Computed values

Cu solute at the bcc Mo Σ5 (001) twist grain boundary, most compressed Mo substitutional site, solute coverage 1/0.99 nm⁻² / DFT-r2SCAN (remark: this method missed its lab check) / segregation energy from a substitutional site in bulk Mo (negative if bound) -0.67 eV
amorphous In-Ga-Zn oxide (In:Ga:Zn = 1:2:1), O atom (bonded to 1 In, 1 Ga and 1 Zn; 2.55 Å from the defect) at an O vacancy holding one H (charge -1; as H on metal; the missing O was bonded to 3 Ga; nearest metals In at 1.6 Å, Zn at 1.7 Å, In at 2.6 Å, Ga at 2.7 Å and Zn at 3.9 Å) / LAK on r²SCAN geometries (remark: such values missed their lab check; a learned potential made the glass; metals trap two of the electrons, and in HSE06 such forms are almost never as stable as charge +1; the sign means little, as η is near 1) / quadrupole coupling C_Q of ¹⁷O 4.85 MHz
saddle point of the gas-phase WCl6 + (CH3)2NNH2 → W(CH3N(CH3)NH)Cl5 + HCl protolysis step, singlet PES / ωB97X-D3(BJ) / W-Cl distance (breaking bond) 3.18 Å / W-Cl Mayer bond order (breaking bond) 0.49 / H-N distance (breaking bond) 1.07 Å / H-N Mayer bond order (breaking bond) 0.75 / W-N distance (forming bond) 2.16 Å / W-N Mayer bond order (forming bond) 1.20
monoclinic HfO2, point defect As_O, on O bonded to 3 Hf at 2.08 Å on average, magnetization 0 μB per cell at charge +1 and 1 μB per cell at charge 0 / HISS (remark: it has rearranged away from the named sites; a lower electronic state was found; one charge is never the lowest (negative U); such barriers missed their lab check, and real ones can be far lower) / Marcus capture barrier (electron capture at charge +1) 0.03 eV
alpha-Al2O3, point defect Co_Al / DD-RSH-CAM (remark: the carriers may be the host's own; a charge may not be stable; a further charge may be stable; this method missed its lab check) / highest stable charge 4 e
two-atom system of uncharged Na and Xe in free space, lowest-lying state found, classical elastic scattering, repulsive part of the interaction, vs. relative kinetic energy / scalar-relativistic ωB97M-V (remark: not checked against measurements) / momentum-transfer cross section (at 100 eV) 3.92 Å² / momentum-transfer cross section (at 300 eV) 2.27 Å² / momentum-transfer cross section (at 1000 eV) 1.13 Å²
amorphous In-Ga-Zn oxide (In:Ga:Zn = 3:1:2), Zn atom (bonded to 4 O at 1.95 to 2.12 Å), defect-free, quenched sample 3 / DFT-r2SCAN (remark: such values missed their lab check; a learned potential made the glass) / quadrupole coupling C_Q of ⁶⁷Zn 34.0 MHz / field-gradient asymmetry η 0.46
A-type La2O3, vacancy-mediated Zn diffusion on the La sublattice, path: the lowest for long-range travel within one plane, charge -4 / DFT-PBEsol (remark: the pair may not be bound; a rival form or path lies close; not checked against measurements) / lowest principal value of the saddle's elastic dipole less the ground state's orientation average (positive if it expands the crystal) -6.1 eV / middle principal value of the saddle's elastic dipole less the ground state's orientation average (positive if it expands the crystal) -0.4 eV / highest principal value of the saddle's elastic dipole less the ground state's orientation average (positive if it expands the crystal) 11.4 eV
Cu (space group No. 225), Ti_Cu-C_i pair, 108 atoms in the defect-free supercell / DFT-r2SCAN / Ti-C distance (in the most stable configuration found) 1.93 Å
reaction of [SbCl(OH)3]⁻ with Cl⁻ and H⁺ in water to give [SbCl2(OH)2]⁻ and H2O / r²SCAN-D4/SMD//B3LYP-D4 with no outer waters and a literature proton hydration energy (remark: not checked against measurements, and ωB97M-V/SMD's mean absolute error on binding constants is 8.1 log units) / log10 of the equilibrium constant at 25 °C 11.5
dissociation of adsorbed CCHCCHO into adsorbed CCHCCO and H on Ru(10-11) / r²SCAN+rVV10//rev-vdW-DF2 (remark: the same calculation in rev-vdW-DF2 missed its lab check) / activation barrier from the adsorbed reactant 0.65 eV
an isolated pair of neutral As and Br atoms, lowest electronic state found, head-on collision, by centre-of-mass energy / scalar-relativistic MP2 (remark: not checked against measurements) / distance of closest approach (at 1000 eV) 0.608 Å
CH2CHCHCHO* + O* -> CH2CHCHCO* + OH* on Rh (211) / rev-vdW-DF2 (remark: this method missed its lab check) / activation barrier from the separately adsorbed reactants 1.51 eV
NiF2 (110), reaction Ni* + F* + Al(CH3)3(g) → Ni(CH3)* + AlF(CH3)2(g) at a top Ni atom (originally bonded to 5 F), lateral cell area of 1.20 nm² / RPBE//r²SCAN+rVV10 (remark: not checked against measurements) / reaction energy of the ligand's uptake -0.06 eV
YAl2Ge2 (space group No. 164), crystal structure from r2SCAN / HSE06 + Boltzmann transport with a constant relaxation time (remark: the same calculation in r2SCAN missed its lab check on Hall coefficients for a constant mean free path; so anisotropic that a polycrystal's value can lie far from the mean) / ordinary weak-field Hall coefficient at 295 K (negative if electron-like) (field along a) -4.31 ×10⁻¹⁰ m³/C / ordinary weak-field Hall coefficient at 295 K (negative if electron-like) (field along c) -1.70 ×10⁻¹⁰ m³/C / ordinary weak-field Hall coefficient at 295 K (negative if electron-like) (averaged over directions) -3.44 ×10⁻¹⁰ m³/C
aqueous [Ag(CN)(H2O)], linear, singlet, ligand bound by 1 C; ligand, in any protonation state: cyanide / B3LYP-D4/C-PCM with 12 explicit outer waters / mean bond length from Ag to the ligand's C 2.034 Å / mean bond length from Ag to water 2.147 Å / number of hydrogen bonds donated to the outer waters 2 / number of hydrogen bonds accepted from the outer waters 2
β-Si3N4(0001) (NH2: 6.0 nm⁻², NH: 6.0 nm⁻²), band of the symmetric N-H stretch of weakly hydrogen-bonded NH2 bonded to Si (7 modes per cell) at the reacting site before the step N-H* + MoF6 → N-MoF5* + HF, lateral cell size 1.5 nm² / DFT-PBEsol / mean length of the stretching bonds 1.023 Å
SiI2N(CH3)2* → N(CH3)2* + SiI2* on hex. MoSi2(10-11) (Si-term.) / harmonic transition-state theory on r²SCAN+rVV10//rev-vdW-DF2 (remark: the same calculation in rev-vdW-DF2 missed its lab check on barriers; the surface itself rearranges; the barrier may be too low, as DFT didn't follow the whole path) / log10 of the backward rate constant in s⁻¹ (300 °C, per site at unit coverages) 4.9
Hf0.5Zr0.5O2/SiO2/Si(001), Si atom (bonded to 1 O at 1.64 Å and 3 Si at 2.33 to 2.44 Å; 0.6 Å into the Si from the Si/SiO2 interface at the channel's lower face) in a stack / HSE06 ΔSCF (remark: atoms' shifts narrowly missed their lab check; one small model of the interface; the frozen core made Si's shifts 12% too large in test molecules) / core-level Si 2p binding-energy shift (relative to the mean line inside the Si) 0.98 eV
cubic ZnSe, point defect Ni_i / r²SCAN with HSE06 band edges (remark: a lower state may be missing; such peaks were too low in GaN) / emission peak if radiative (hole capture at charge 0) 1.06 eV
gaseous Sc(NH2), name: amidoscandium / binary-encounter-Bethe (BEB) theory on Hartree-Fock orbitals with an ωB97M-V threshold (remark: not checked against measurements; its ionization threshold is unsure; Hartree-Fock's electronic state may differ from DFT's) / total electron-impact ionization cross section at 50 eV 7.82 Å² / total electron-impact ionization cross section at 70 eV 7.72 Å² / total electron-impact ionization cross section at 100 eV 7.20 Å² / total electron-impact ionization cross section at 200 eV 5.48 Å² / total electron-impact ionization cross section at 500 eV 3.16 Å² / total electron-impact ionization cross section at 1000 eV 1.90 Å²
H-precovered Si(001)-(2×1), reaction site excepted, with one C atom as the nearest non-bonded top-layer neighbour of like type, reaction Ge2H6(g) → GeH3* + GeH3* (dissociative adsorption) at the two atoms of one dimer (bare Si and bare Si), 2.36 nm² slab cell / transition-state theory on HSE06-D3(BJ)//r²SCAN+rVV10 (remark: r2SCAN+rVV10 missed its lab check on barriers; a lower path may exist) / log10 of the rate constant of crossing the barrier in s⁻¹ (from the adsorbed state, 800 °C) 10.3 / log10 of the rate constant of crossing the barrier in s⁻¹ (from the adsorbed state, 1000 °C) 10.7
anatase TiO2 supercell of 16 formula units with 1 Ti replaced by Y and 1 H added interstitially, stress-free Pm cell, most stable ordering found, in the frame of the ideal anatase cell with a ≤ b / DFT (LDA) (remark: the same calculation in PBEsol on the r2SCAN+rVV10 structure missed its lab check; its symmetry isn't settled) / optical permittivity along a 6.43 / optical permittivity along b 6.60 / optical permittivity along c 5.98
an O vacancy near the interface of Si4O5N2 on Si(001), 0.3 Å into the amorphous Si4O5N2 from interface 1, total charge 0, reaction: Si-Si + HCl → Si-Cl + H-Si / r²SCAN + harmonic transition-state theory (remark: one path at one site in one model; only H's modes are counted; no tunnelling; not checked against measurements) / kinetic isotope effect on the forward rate, hydrogen over deuterium (at 125 °C) 2.5 / kinetic isotope effect on the forward rate, hydrogen over deuterium (at 400 °C) 1.9 / kinetic isotope effect on the reverse rate, hydrogen over deuterium (at 125 °C) 2.6 / kinetic isotope effect on the reverse rate, hydrogen over deuterium (at 400 °C) 1.9